First-principles data

DFT (r2SCAN) gives a LaGe contact to Ge(110) an interfacial energy of 0.49 J/m^2.